Simulation summary

crystal, method, migration barrier [eV]
"O hopping along Si⁰-Si²⁺-O at a Si(001)/SiO2 interface, model B (entry 32: Si-Si 2.38 Å, Si-O-Si 143°) with charge +1", DFT-HSE06, 5.56
"selenium jump along Si(IV)-O-Si(IV) in -2.1%-strained amorphous SiO2 (model B, across bridge 16, Si-O-Si bond angle of 130°)", "HSE06 (VASP, on relaxed structures, cutoff ev: 600, fock grid: Normal, force limit: 0.02)", 1.00